Calculated properties

Calculations on Sr4SbAsBr2 (I-4m2) with DFT (LDA) yield a formation energy from the elements of -1.79 eV atom⁻¹.

Calculations on Sn4Zn4Te3Se5 (Cmm2) with PET-OMat-S (machine-learned potential) (remark: doubtful: it includes the strain energy of another functional's geometry) yield a formation energy from the elements of -0.38 eV atom⁻¹.

With PET-MAD-S 1.6 (machine-learned potential), we obtain for Hf2ZrTaW4Si4 (Amm2) a formation energy from the elements of -0.43 eV atom⁻¹.

Calculations on Y2Zn2Pb (P4/mbm) with DFT (LDA) (remark: doubtful: it includes the strain energy of another functional's geometry) yield a formation energy from the elements of -0.46 eV atom⁻¹.

With DFT-HSE06, we obtain for LiZrPt2 (P4/mmm) (remark: doubtful: it includes the strain energy of another functional's geometry) a formation energy from the elements of -1.03 eV atom⁻¹.

With MACE-MPA-0 (machine-learned potential), we obtain for LaZrPt2Ge2 (P-3m1) a formation energy from the elements of -1.03 eV atom⁻¹.

With PET-OMat-S (machine-learned potential), we obtain for Ti5W4 (P-3m1) a formation energy from the elements of 0.04 eV atom⁻¹.

Calculations on Cd2Hg2SeTe3 (Cm) with DFT (LDA) (remark: doubtful: it includes the strain energy of another functional's geometry) yield a formation energy from the elements of -0.22 eV atom⁻¹.

With HSE06+D3(BJ), we obtain for C12H14N4O6Zn (P-1) (remark: doubtful: it includes the strain energy of another functional's geometry) a formation energy from the elements of -0.43 eV atom⁻¹.

With MS-PBEl, we obtain for Ta2Cu3 (P4/nmm) (remark: doubtful: it includes the strain energy of another functional's geometry) a formation energy from the elements of 0.08 eV atom⁻¹.

With r2SCAN+SOC, we obtain for Nb2GaAl3 (R-3m) a formation energy from the elements of -0.33 eV atom⁻¹.

Calculations on EuZnBi (P6_3/mmc) with DFT-PBEsol yield a formation energy from the elements of -0.49 eV atom⁻¹.